Relaxed structures from a DFT study of the reaction O-Fe(C5H5)* + N2H4 → O-Fe(NHNH2)* + CpH (co-reactant's ligand exchange; following O-H* + FeCp2 → O-Fe(C5H5)* + CpH; the grafted Fe is bonded to one O and one OH of the surface) on α-cristobalite SiO2(101) with 4.9 single silanols per nm²

They can include metastable forms and reference structures, such as a clean host or a free molecule. Learned potentials proposed many of the starting structures, and made any amorphous part.

A slab (C5FeH24N2O64Si32), relaxed in r2SCAN+rVV10 with the first 40 atoms held:
128
Lattice="12.8567 0 0 -2.0524 12.6918 0 0 0 25" pbc="T T F"
H 7.08 2.814 6
H 3.353 5.987 6
H -0.375 9.16 6
H 8.755 12.333 6
H 1.73 0.184 6.474
H 10.859 3.357 6.474
H 7.132 6.53 6.474
H 3.405 9.703 6.474
O 5.86 1.102 7.332
O 2.133 4.275 7.332
O 11.262 7.448 7.332
O 7.535 10.621 7.332
Si 6.589 2.542 7.355
Si 2.862 5.715 7.355
Si -0.866 8.888 7.355
Si 8.264 12.061 7.355
Si 2.254 0.295 7.843
O 9.267 0.518 7.774
Si 11.383 3.467 7.843
O 5.539 3.691 7.774
Si 7.656 6.64 7.843
O 1.812 6.864 7.774
Si 3.929 9.813 7.843
O 10.941 10.037 7.774
O 0 2.816 7.898
O 9.129 5.989 7.898
O 5.402 9.162 7.898
O 1.675 12.335 7.898
Si 5.232 0.017 8.345
O 2.383 1.84 8.29
Si 1.505 3.19 8.345
O 11.512 5.013 8.29
Si 10.634 6.363 8.345
O 7.785 8.186 8.29
Si 6.907 9.536 8.345
O 4.058 11.358 8.29
O 7.806 2.577 8.414
O 4.078 5.75 8.414
O 0.351 8.923 8.414
O 9.481 12.096 8.414
Si 9.108 1.722 8.848
Si 10.775 11.236 8.848
O 10.407 2.679 8.862
Si 5.376 4.889 8.855
O 6.678 5.846 8.865
Si 1.65 8.069 8.857
O 2.959 9.014 8.863
O -0.777 12.189 8.865
O 5.297 0.651 9.822
O 1.531 3.828 9.827
O 10.665 7.007 9.822
O 6.907 10.153 9.839
O 5.179 4.3 10.348
O 10.514 10.652 10.329
O 8.945 1.152 10.351
O 1.451 7.538 10.374
Si 4.598 0.367 11.246
O 0.081 2.163 11.243
O 9.168 5.357 11.209
O 1.775 11.643 11.164
Si 0.88 3.572 11.276
Si 9.977 6.759 11.252
O 5.483 8.519 11.331
Si 6.265 9.94 11.301
O 3.571 1.582 11.538
O -0.123 4.791 11.627
O 8.966 7.971 11.589
O 5.268 11.16 11.645
Si 11.063 10.838 11.839
Si 9.42 1.39 11.88
Si 5.638 4.486 11.891
Si 1.903 7.758 11.915
O -0.327 10.201 11.958
O 7.128 3.912 12.131
O 10.879 0.769 12.167
O 9.534 2.96 12.242
O 3.367 7.119 12.163
O -1.67 12.404 12.221
O 5.721 6.054 12.269
O 5.732 0.392 12.405
Si 12.44 1.104 12.373
O 2.039 3.556 12.404
Si 8.668 4.317 12.354
O 11.126 6.75 12.392
Si 4.921 7.446 12.411
O 2.018 9.302 12.365
O 7.446 9.966 12.412
Si 1.17 10.706 12.362
Si 3.347 2.651 12.732
Si 8.759 9.083 12.749
O 8.351 0.636 12.824
O 4.612 3.663 12.837
Si -0.392 5.919 12.755
O 10.041 10.066 12.839
Si 5.043 12.309 12.771
O 0.851 6.951 12.858
O 1.268 11.517 13.721
O -0.142 1.744 13.848
O 8.889 5.022 13.812
O 5.103 8.042 13.92
H 3.221 0.883 14.086
H 0.786 1.73 14.13
O 3.012 1.837 14.101
H 9.788 4.966 14.163
O -0.73 5.215 14.186
H 6.012 8.156 14.226
O 8.436 8.345 14.166
H 8.708 7.424 14.252
O 4.851 11.653 14.25
H -0.329 4.358 14.366
H 3.084 9.996 14.533
H 5.665 11.474 14.727
H -1.766 11.822 14.915
H 1.668 8.039 15.052
H 3.295 7.912 15.158
H 11.302 9.202 15.441
N 2.584 9.771 15.395
Fe 0.847 10.789 15.423
N 2.476 8.339 15.586
C -1.159 11.382 15.692
C -1.045 9.994 15.97
H 3.165 10.116 16.152
H 1.907 0.465 16.597
C -0.295 12.087 16.575
C -0.102 9.834 17.019
H 0.24 8.895 17.426
C 0.364 11.13 17.403
H 1.076 11.344 18.185

A slab (C5FeH24N2O64Si32, net moment 2 μB), relaxed in r2SCAN+rVV10 with the first 40 atoms held:
128
Lattice="12.8567 0 0 -2.0524 12.6918 0 0 0 25" pbc="T T F"
H 7.08 2.814 6
H 3.353 5.987 6
H -0.375 9.16 6
H 8.755 12.333 6
H 1.73 0.184 6.474
H 10.859 3.357 6.474
H 7.132 6.53 6.474
H 3.405 9.703 6.474
O 5.86 1.102 7.332
O 2.133 4.275 7.332
O 11.262 7.448 7.332
O 7.535 10.621 7.332
Si 6.589 2.542 7.355
Si 2.862 5.715 7.355
Si -0.866 8.888 7.355
Si 8.264 12.061 7.355
Si 2.254 0.295 7.843
O 9.267 0.518 7.774
Si 11.383 3.467 7.843
O 5.539 3.691 7.774
Si 7.656 6.64 7.843
O 1.812 6.864 7.774
Si 3.929 9.813 7.843
O 10.941 10.037 7.774
O 0 2.816 7.898
O 9.129 5.989 7.898
O 5.402 9.162 7.898
O 1.675 12.335 7.898
Si 5.232 0.017 8.345
O 2.383 1.84 8.29
Si 1.505 3.19 8.345
O 11.512 5.013 8.29
Si 10.634 6.363 8.345
O 7.785 8.186 8.29
Si 6.907 9.536 8.345
O 4.058 11.358 8.29
O 7.806 2.577 8.414
O 4.078 5.75 8.414
O 0.351 8.923 8.414
O 9.481 12.096 8.414
Si 9.108 1.722 8.848
Si 10.775 11.236 8.848
O 10.407 2.679 8.862
Si 5.376 4.889 8.855
O 6.678 5.846 8.865
Si 1.65 8.069 8.858
O 2.959 9.014 8.863
O -0.776 12.189 8.865
O 5.295 0.651 9.823
O 1.53 3.828 9.828
O 10.665 7.006 9.822
O 6.908 10.154 9.838
O 5.178 4.299 10.348
O 10.515 10.651 10.328
O 8.945 1.152 10.351
O 1.452 7.54 10.375
Si 4.597 0.366 11.247
O 0.082 2.162 11.245
O 9.171 5.353 11.209
O 1.774 11.641 11.163
Si 0.88 3.572 11.277
Si 9.978 6.757 11.253
O 5.484 8.517 11.325
Si 6.265 9.938 11.299
O 3.571 1.579 11.541
O -0.123 4.79 11.628
O 8.965 7.967 11.59
O 5.266 11.157 11.642
Si 11.061 10.837 11.839
Si 9.42 1.388 11.88
Si 5.639 4.485 11.89
Si 1.904 7.757 11.917
O -0.329 10.2 11.96
O 7.129 3.911 12.128
O 10.879 0.767 12.167
O 9.533 2.957 12.246
O 3.368 7.12 12.165
O -1.671 12.402 12.222
O 5.722 6.053 12.268
O 5.733 0.39 12.404
Si 12.441 1.103 12.374
O 2.04 3.556 12.404
Si 8.669 4.315 12.354
O 11.127 6.75 12.392
Si 4.924 7.446 12.408
O 2.018 9.302 12.37
O 7.444 9.963 12.411
Si 1.167 10.704 12.36
Si 3.348 2.651 12.734
Si 8.757 9.08 12.748
O 8.352 0.631 12.824
O 4.614 3.662 12.836
Si -0.391 5.918 12.756
O 10.037 10.064 12.837
Si 5.043 12.305 12.769
O 0.853 6.948 12.858
O 1.276 11.529 13.715
O 8.888 5.022 13.811
O -0.142 1.741 13.85
O 5.111 8.045 13.916
H 3.232 0.891 14.101
H 0.785 1.726 14.133
O 3.013 1.842 14.105
H 9.785 4.964 14.166
O -0.731 5.214 14.187
H 6.021 8.156 14.22
O 8.432 8.343 14.166
O 4.851 11.646 14.247
H 8.707 7.423 14.254
H -0.327 4.36 14.371
H 3.113 10.022 14.581
H 5.664 11.479 14.729
H -1.776 11.755 14.867
H 3.323 7.922 15.145
H 1.691 8.043 15.061
H 11.239 9.15 15.445
N 2.604 9.772 15.431
Fe 0.881 10.774 15.394
N 2.506 8.334 15.591
C -1.178 11.322 15.655
C -1.093 9.944 15.955
H 3.17 10.107 16.204
C -0.333 12.057 16.546
H 1.827 0.439 16.58
C -0.125 9.804 16.975
H 0.224 8.87 17.391
C 0.33 11.113 17.369
H 1.021 11.331 18.169

A slab (C5FeH24N2O64Si32), relaxed in r2SCAN+rVV10 with the first 40 atoms held:
128
Lattice="12.8567 0 0 -2.0524 12.6918 0 0 0 25" pbc="T T F"
H 7.08 2.814 6
H 3.353 5.987 6
H -0.375 9.16 6
H 8.755 12.333 6
H 1.73 0.184 6.474
H 10.859 3.357 6.474
H 7.132 6.53 6.474
H 3.405 9.703 6.474
O 5.86 1.102 7.332
O 2.133 4.275 7.332
O 11.262 7.448 7.332
O 7.535 10.621 7.332
Si 6.589 2.542 7.355
Si 2.862 5.715 7.355
Si -0.866 8.888 7.355
Si 8.264 12.061 7.355
Si 2.254 0.295 7.843
O 9.267 0.518 7.774
Si 11.383 3.467 7.843
O 5.539 3.691 7.774
Si 7.656 6.64 7.843
O 1.812 6.864 7.774
Si 3.929 9.813 7.843
O 10.941 10.037 7.774
O 0 2.816 7.898
O 9.129 5.989 7.898
O 5.402 9.162 7.898
O 1.675 12.335 7.898
Si 5.232 0.017 8.345
O 2.383 1.84 8.29
Si 1.505 3.19 8.345
O 11.512 5.013 8.29
Si 10.634 6.363 8.345
O 7.785 8.186 8.29
Si 6.907 9.536 8.345
O 4.058 11.358 8.29
O 7.806 2.577 8.414
O 4.078 5.75 8.414
O 0.351 8.923 8.414
O 9.481 12.096 8.414
Si 9.108 1.722 8.848
Si 10.775 11.236 8.848
O 10.407 2.679 8.862
Si 5.376 4.889 8.855
O 6.678 5.846 8.865
Si 1.65 8.069 8.857
O 2.959 9.014 8.863
O -0.777 12.189 8.865
O 5.298 0.652 9.822
O 1.532 3.828 9.827
O 10.665 7.006 9.823
O 6.906 10.153 9.839
O 5.179 4.3 10.348
O 10.515 10.653 10.329
O 8.946 1.152 10.35
O 1.45 7.538 10.374
Si 4.6 0.366 11.246
O 0.082 2.162 11.242
O 9.168 5.357 11.21
O 1.778 11.641 11.163
Si 0.881 3.571 11.276
Si 9.978 6.758 11.253
O 5.486 8.518 11.332
Si 6.266 9.94 11.302
O 3.572 1.58 11.538
O -0.122 4.789 11.627
O 8.968 7.971 11.591
O 5.267 11.157 11.649
Si 11.065 10.839 11.839
Si 9.421 1.39 11.879
Si 5.638 4.485 11.891
Si 1.904 7.756 11.914
O -0.325 10.201 11.957
O 7.128 3.911 12.13
O 10.88 0.769 12.166
O 9.535 2.96 12.242
O 3.367 7.117 12.16
O -1.668 12.404 12.222
O 5.722 6.053 12.27
O 5.734 0.392 12.404
Si 12.442 1.104 12.372
O 2.04 3.555 12.404
Si 8.669 4.316 12.354
O 11.127 6.749 12.392
Si 4.922 7.444 12.41
O 2.02 9.301 12.364
O 7.449 9.967 12.41
Si 1.172 10.706 12.361
Si 3.348 2.649 12.732
Si 8.761 9.084 12.749
O 8.353 0.636 12.824
O 4.613 3.661 12.836
Si -0.391 5.918 12.756
O 10.043 10.067 12.839
Si 5.045 12.309 12.773
O 0.853 6.949 12.858
O 1.273 11.515 13.721
O -0.141 1.745 13.847
O 8.889 5.019 13.813
O 5.098 8.04 13.92
H 3.222 0.881 14.086
H 0.787 1.731 14.129
O 3.012 1.835 14.101
H 9.788 4.965 14.163
O -0.727 5.212 14.186
H 6.005 8.169 14.225
O 8.438 8.348 14.168
H 8.708 7.426 14.255
O 4.857 11.657 14.254
H -0.331 4.353 14.362
H 3.071 9.966 14.502
H 5.669 11.53 14.75
H -1.752 11.84 14.919
H 1.679 8.016 15.093
H 3.309 7.901 15.175
H 11.291 9.207 15.381
N 2.59 9.761 15.38
Fe 0.851 10.773 15.416
N 2.495 8.333 15.607
C -1.154 11.376 15.689
C -1.053 9.981 15.934
H 3.187 10.127 16.115
H 1.919 0.429 16.643
C -0.29 12.053 16.594
C -0.118 9.788 16.984
H 0.212 8.837 17.372
C 0.356 11.07 17.401
H 1.066 11.259 18.192

A slab (C5FeH24N2O64Si32, net moment 2 μB), relaxed in r2SCAN+rVV10 with the first 40 atoms held:
128
Lattice="12.8567 0 0 -2.0524 12.6918 0 0 0 25" pbc="T T F"
H 7.08 2.814 6
H 3.353 5.987 6
H -0.375 9.16 6
H 8.755 12.333 6
H 1.73 0.184 6.474
H 10.859 3.357 6.474
H 7.132 6.53 6.474
H 3.405 9.703 6.474
O 5.86 1.102 7.332
O 2.133 4.275 7.332
O 11.262 7.448 7.332
O 7.535 10.621 7.332
Si 6.589 2.542 7.355
Si 2.862 5.715 7.355
Si -0.866 8.888 7.355
Si 8.264 12.061 7.355
Si 2.254 0.295 7.843
O 9.267 0.518 7.774
Si 11.383 3.467 7.843
O 5.539 3.691 7.774
Si 7.656 6.64 7.843
O 1.812 6.864 7.774
Si 3.929 9.813 7.843
O 10.941 10.037 7.774
O 0 2.816 7.898
O 9.129 5.989 7.898
O 5.402 9.162 7.898
O 1.675 12.335 7.898
Si 5.232 0.017 8.345
O 2.383 1.84 8.29
Si 1.505 3.19 8.345
O 11.512 5.013 8.29
Si 10.634 6.363 8.345
O 7.785 8.186 8.29
Si 6.907 9.536 8.345
O 4.058 11.358 8.29
O 7.806 2.577 8.414
O 4.078 5.75 8.414
O 0.351 8.923 8.414
O 9.481 12.096 8.414
Si 9.108 1.722 8.849
Si 10.775 11.236 8.847
O 10.407 2.679 8.862
Si 5.376 4.889 8.855
O 6.678 5.847 8.865
Si 1.65 8.069 8.858
O 2.959 9.015 8.863
O -0.777 12.189 8.865
O 5.294 0.65 9.823
O 1.529 3.828 9.828
O 10.664 7.007 9.822
O 6.91 10.155 9.838
O 5.179 4.298 10.347
O 10.514 10.65 10.327
O 8.945 1.152 10.351
O 1.454 7.541 10.376
Si 4.595 0.368 11.247
O 0.078 2.166 11.247
O 9.17 5.356 11.21
O 1.769 11.645 11.167
Si 0.878 3.575 11.277
Si 9.976 6.759 11.252
O 5.479 8.521 11.322
Si 6.262 9.941 11.297
O 3.57 1.584 11.54
O -0.123 4.795 11.627
O 8.963 7.97 11.588
O 5.265 11.162 11.637
Si 11.058 10.838 11.839
Si 9.418 1.389 11.881
Si 5.638 4.487 11.89
Si 1.904 7.761 11.918
O -0.332 10.201 11.963
O 7.127 3.914 12.131
O 10.877 0.769 12.17
O 9.531 2.959 12.245
O 3.368 7.125 12.171
O -1.673 12.404 12.218
O 5.722 6.056 12.264
O 5.73 0.393 12.404
Si 12.439 1.105 12.375
O 2.038 3.56 12.404
Si 8.668 4.317 12.356
O 11.125 6.754 12.392
Si 4.925 7.449 12.408
O 2.016 9.306 12.37
O 7.439 9.965 12.411
Si 1.164 10.706 12.364
Si 3.346 2.655 12.733
Si 8.753 9.083 12.746
O 8.349 0.632 12.824
O 4.612 3.666 12.836
Si -0.393 5.923 12.756
O 10.033 10.068 12.836
Si 5.04 12.307 12.766
O 0.852 6.953 12.859
O 1.269 11.531 13.719
O 8.89 5.022 13.813
O -0.141 1.739 13.852
O 5.122 8.048 13.914
H 3.23 0.894 14.101
H 0.787 1.726 14.132
O 3.011 1.845 14.104
H 9.789 4.965 14.164
O -0.735 5.218 14.185
H 6.035 8.147 14.216
O 8.426 8.344 14.163
O 4.846 11.642 14.242
H 8.71 7.427 14.256
H -0.322 4.37 14.376
H 3.139 10.097 14.651
H 5.659 11.442 14.711
H -1.795 11.763 14.859
H 1.705 8.086 15.02
H 3.337 7.974 15.122
H 11.236 9.154 15.411
Fe 0.866 10.785 15.4
N 2.6 9.807 15.47
N 2.51 8.363 15.572
C -1.201 11.327 15.648
C -1.106 9.946 15.934
H 3.129 10.116 16.279
H 1.783 0.441 16.595
C -0.369 12.059 16.551
C -0.147 9.803 16.962
H 0.203 8.867 17.374
C 0.295 11.113 17.37
H 0.978 11.329 18.178

A slab (C5FeH24N2O64Si32), relaxed in r2SCAN+rVV10 with the first 40 atoms held:
128
Lattice="12.8567 0 0 -2.0524 12.6918 0 0 0 25" pbc="T T F"
H 7.08 2.814 6
H 3.353 5.987 6
H -0.375 9.16 6
H 8.755 12.333 6
H 1.73 0.184 6.474
H 10.859 3.357 6.474
H 7.132 6.53 6.474
H 3.405 9.703 6.474
O 5.86 1.102 7.332
O 2.133 4.275 7.332
O 11.262 7.448 7.332
O 7.535 10.621 7.332
Si 6.589 2.542 7.355
Si 2.862 5.715 7.355
Si -0.866 8.888 7.355
Si 8.264 12.061 7.355
Si 2.254 0.295 7.843
O 9.267 0.518 7.774
Si 11.383 3.467 7.843
O 5.539 3.691 7.774
Si 7.656 6.64 7.843
O 1.812 6.864 7.774
Si 3.929 9.813 7.843
O 10.941 10.037 7.774
O 0 2.816 7.898
O 9.129 5.989 7.898
O 5.402 9.162 7.898
O 1.675 12.335 7.898
Si 5.232 0.017 8.345
O 2.383 1.84 8.29
Si 1.505 3.19 8.345
O 11.512 5.013 8.29
Si 10.634 6.363 8.345
O 7.785 8.186 8.29
Si 6.907 9.536 8.345
O 4.058 11.358 8.29
O 7.806 2.577 8.414
O 4.078 5.75 8.414
O 0.351 8.923 8.414
O 9.481 12.096 8.414
Si 9.105 1.719 8.857
O 10.407 2.675 8.863
Si 5.377 4.889 8.854
O 6.678 5.847 8.865
Si 1.649 8.068 8.852
O 2.957 9.015 8.865
Si 10.781 11.238 8.852
O -0.775 12.195 8.864
O 5.267 0.689 9.799
O 1.536 3.83 9.827
O 10.665 7.001 9.825
O 6.895 10.16 9.837
O 5.178 4.306 10.349
O 10.587 10.662 10.348
O 8.928 1.158 10.364
O 1.438 7.515 10.358
Si 4.599 0.423 11.234
O 0.078 2.169 11.237
O 9.183 5.348 11.225
O 1.814 11.675 11.213
Si 0.872 3.58 11.27
Si 9.982 6.757 11.259
O 5.485 8.535 11.345
Si 6.271 9.956 11.311
O 3.543 1.609 11.541
O -0.136 4.797 11.609
O 8.977 7.972 11.591
O 5.27 11.169 11.671
Si 9.405 1.374 11.901
Si 5.644 4.5 11.888
Si 1.915 7.726 11.889
Si -1.754 10.864 11.871
O 7.126 3.913 12.128
O 3.375 7.073 12.115
O -0.274 10.273 12.077
O 10.876 0.767 12.152
O 5.78 0.523 12.328
O 9.517 2.944 12.272
O 5.744 6.067 12.266
O 2.061 9.273 12.316
O -1.663 12.433 12.255
Si 12.428 1.124 12.375
O 2.021 3.579 12.411
Si 8.666 4.311 12.367
O 11.136 6.759 12.396
Si 4.917 7.444 12.4
O 7.469 9.972 12.399
Si 1.264 10.701 12.405
Si 3.337 2.686 12.732
Si 8.779 9.092 12.749
O 4.604 3.693 12.833
Si -0.388 5.916 12.751
O 0.863 6.942 12.85
O 10.067 10.071 12.836
Si 5.012 12.336 12.775
O 8.367 0.597 12.865
O -0.177 1.796 13.843
O 8.872 5.024 13.823
O 1.537 11.427 13.8
O 5.024 8.031 13.918
H 3.275 0.948 14.138
H 0.744 1.779 14.144
O 3.014 1.884 14.114
H 9.761 4.961 14.194
O -0.704 5.202 14.181
H 8.683 7.418 14.232
H 5.898 8.298 14.228
O 8.48 8.359 14.171
O 4.639 11.701 14.225
H -0.36 4.313 14.319
H 3.677 11.737 14.348
H 3.13 9.541 14.476
H -1.524 11.805 14.886
H 1.632 7.736 15.115
H 3.246 7.52 15.25
H 11.347 9.152 15.257
N 2.649 9.425 15.37
Fe 0.993 10.579 15.428
N 2.45 8.016 15.647
C -0.978 11.279 15.655
C -0.97 9.873 15.854
H 3.298 9.757 16.078
C -0.108 11.871 16.614
H 2.157 0.234 16.712
C -0.088 9.589 16.927
H 0.174 8.607 17.29
C 0.447 10.823 17.407
H 1.139 10.938 18.227

A slab (C5FeH24N2O64Si32, net moment 2 μB), relaxed in r2SCAN+rVV10 with the first 40 atoms held:
128
Lattice="12.8567 0 0 -2.0524 12.6918 0 0 0 25" pbc="T T F"
H 7.08 2.814 6
H 3.353 5.987 6
H -0.375 9.16 6
H 8.755 12.333 6
H 1.73 0.184 6.474
H 10.859 3.357 6.474
H 7.132 6.53 6.474
H 3.405 9.703 6.474
O 5.86 1.102 7.332
O 2.133 4.275 7.332
O 11.262 7.448 7.332
O 7.535 10.621 7.332
Si 6.589 2.542 7.355
Si 2.862 5.715 7.355
Si -0.866 8.888 7.355
Si 8.264 12.061 7.355
Si 2.254 0.295 7.843
O 9.267 0.518 7.774
Si 11.383 3.467 7.843
O 5.539 3.691 7.774
Si 7.656 6.64 7.843
O 1.812 6.864 7.774
Si 3.929 9.813 7.843
O 10.941 10.037 7.774
O 0 2.816 7.898
O 9.129 5.989 7.898
O 5.402 9.162 7.898
O 1.675 12.335 7.898
Si 5.232 0.017 8.345
O 2.383 1.84 8.29
Si 1.505 3.19 8.345
O 11.512 5.013 8.29
Si 10.634 6.363 8.345
O 7.785 8.186 8.29
Si 6.907 9.536 8.345
O 4.058 11.358 8.29
O 7.806 2.577 8.414
O 4.078 5.75 8.414
O 0.351 8.923 8.414
O 9.481 12.096 8.414
Si 9.105 1.719 8.856
O 10.408 2.675 8.863
Si 5.377 4.889 8.853
O 6.678 5.847 8.865
Si 1.649 8.068 8.852
O 2.957 9.015 8.865
Si 10.78 11.238 8.852
O -0.775 12.194 8.864
O 5.267 0.686 9.8
O 1.536 3.83 9.827
O 10.666 7.001 9.825
O 6.896 10.161 9.837
O 5.179 4.306 10.348
O 10.585 10.661 10.348
O 8.928 1.157 10.364
O 1.438 7.517 10.358
Si 4.6 0.418 11.237
O 0.083 2.163 11.237
O 9.186 5.344 11.224
O 1.817 11.669 11.213
Si 0.874 3.577 11.27
Si 9.984 6.753 11.259
O 5.488 8.531 11.341
Si 6.272 9.953 11.31
O 3.544 1.602 11.546
O -0.137 4.79 11.611
O 8.977 7.967 11.593
O 5.27 11.163 11.674
Si 9.407 1.371 11.899
Si 5.646 4.498 11.887
Si 1.916 7.723 11.89
Si -1.755 10.86 11.871
O 10.879 0.764 12.149
O 7.128 3.911 12.125
O 3.377 7.072 12.113
O -0.274 10.269 12.071
O 5.782 0.517 12.331
O 9.519 2.941 12.273
O 5.746 6.065 12.267
O 2.061 9.269 12.324
O -1.661 12.428 12.259
Si 12.43 1.121 12.375
O 2.024 3.577 12.41
Si 8.669 4.308 12.366
O 11.138 6.755 12.395
Si 4.919 7.442 12.397
O 7.47 9.968 12.399
Si 1.262 10.695 12.402
Si 3.339 2.684 12.733
O 4.606 3.69 12.832
Si -0.388 5.911 12.751
O 0.866 6.934 12.849
Si 8.78 9.087 12.75
O 10.067 10.066 12.835
Si 5.015 12.331 12.777
O 8.37 0.592 12.863
O -0.177 1.794 13.842
O 8.873 5.022 13.821
O 1.537 11.435 13.793
O 5.025 8.033 13.914
H 0.742 1.776 14.147
O 3.015 1.889 14.119
H 3.285 0.956 14.153
H 9.761 4.958 14.195
O -0.705 5.199 14.182
H 8.685 7.416 14.235
H 5.901 8.294 14.227
O 8.477 8.356 14.171
O 4.647 11.698 14.229
H -0.359 4.311 14.323
H 3.69 11.757 14.372
H 3.161 9.547 14.505
H -1.519 11.762 14.87
H 1.62 7.746 15.069
H 3.231 7.496 15.202
H 11.287 9.13 15.331
N 2.667 9.406 15.39
Fe 1.044 10.577 15.41
N 2.441 7.991 15.613
C -0.972 11.25 15.648
C -1 9.858 15.889
H 3.31 9.703 16.118
C -0.095 11.878 16.593
H 2.138 0.247 16.684
C -0.071 9.602 16.922
H 0.201 8.627 17.299
C 0.469 10.851 17.39
H 1.151 10.978 18.217

A slab (C5FeH24N2O64Si32, net moment 4 μB), relaxed in r2SCAN+rVV10 with the first 40 atoms held:
128
Lattice="12.8567 0 0 -2.0524 12.6918 0 0 0 25" pbc="T T F"
H 7.08 2.814 6
H 3.353 5.987 6
H -0.375 9.16 6
H 8.755 12.333 6
H 1.73 0.184 6.474
H 10.859 3.357 6.474
H 7.132 6.53 6.474
H 3.405 9.703 6.474
O 5.86 1.102 7.332
O 2.133 4.275 7.332
O 11.262 7.448 7.332
O 7.535 10.621 7.332
Si 6.589 2.542 7.355
Si 2.862 5.715 7.355
Si -0.866 8.888 7.355
Si 8.264 12.061 7.355
Si 2.254 0.294 7.843
O 9.266 0.518 7.774
Si 11.383 3.467 7.843
O 5.539 3.691 7.774
Si 7.656 6.64 7.843
O 1.812 6.864 7.774
Si 3.929 9.813 7.843
O 10.942 10.037 7.774
O 0 2.816 7.898
O 9.129 5.989 7.898
O 5.402 9.162 7.898
O 1.675 12.335 7.898
Si 5.232 0.017 8.345
O 2.383 1.84 8.29
Si 1.505 3.19 8.345
O 11.512 5.013 8.29
Si 10.634 6.363 8.345
O 7.785 8.186 8.29
Si 6.907 9.536 8.345
O 4.058 11.358 8.29
O 7.806 2.577 8.414
O 4.078 5.75 8.414
O 0.351 8.923 8.414
O 9.48 12.096 8.414
Si 9.108 1.72 8.846
Si 10.776 11.24 8.841
O 10.406 2.679 8.862
Si 5.375 4.888 8.854
O 6.677 5.846 8.865
Si 1.651 8.068 8.856
O 2.957 9.017 8.864
O -0.774 12.189 8.865
O 5.299 0.643 9.828
O 1.545 3.84 9.82
O 10.637 6.998 9.833
O 6.904 10.155 9.839
O 8.951 1.121 10.335
O 5.175 4.286 10.341
O 10.52 10.664 10.323
O 1.467 7.519 10.367
O 0.106 2.162 11.219
O 1.809 11.64 11.214
Si 4.628 0.367 11.266
Si 0.896 3.574 11.267
O 9.178 5.373 11.283
Si 9.991 6.77 11.293
O 5.503 8.504 11.332
Si 6.275 9.928 11.305
O 3.595 1.573 11.568
O -0.119 4.777 11.622
O 9.008 7.993 11.672
O 5.27 11.139 11.671
Si -1.752 10.865 11.814
Si 9.457 1.368 11.852
Si 5.667 4.463 11.875
Si 1.935 7.722 11.905
O -0.3 10.189 11.912
O 10.918 0.739 12.122
O 7.146 3.855 12.084
O 9.575 2.94 12.184
O 5.77 6.032 12.243
O 3.403 7.094 12.154
O -1.596 12.426 12.198
Si 12.472 1.103 12.348
O 2.051 9.272 12.345
O 5.768 0.394 12.419
O 2.057 3.561 12.393
Si 8.678 4.272 12.369
O 11.172 6.757 12.402
Si 4.96 7.413 12.404
O 7.454 9.958 12.413
Si 1.19 10.665 12.367
Si 3.365 2.666 12.739
O 8.399 0.619 12.815
O 4.635 3.667 12.837
Si -0.36 5.901 12.761
Si 8.8 9.149 12.789
O 10.078 10.135 12.832
Si 5.081 12.307 12.781
O 0.895 6.917 12.852
O -0.144 1.756 13.823
O 1.235 11.402 13.781
O 8.823 4.854 13.874
O 5.15 7.989 13.921
H 0.774 1.734 14.134
O 3.019 1.884 14.125
H 3.266 0.945 14.156
H 9.717 4.976 14.214
O -0.676 5.193 14.193
H 6.061 8.095 14.224
H -0.365 4.289 14.316
H -1.222 8.509 14.326
O 8.501 8.547 14.267
O 4.916 11.685 14.281
H 3.022 9.191 14.449
H 9.244 8.333 14.84
H 5.729 11.63 14.788
H 10.991 10.963 15.231
C -0.917 8.94 15.269
Fe 0.92 10.336 15.329
H 3.522 10.447 15.321
N 2.914 9.63 15.364
C -1.24 10.244 15.739
H 4.101 8.148 15.983
H 0.339 7.332 16.147
C -0.079 8.326 16.233
N 3.414 8.766 16.405
H 2.632 8.19 16.697
C -0.562 10.447 16.978
C 0.14 9.246 17.279
H -0.642 11.314 17.614
H 0.753 9.085 18.154
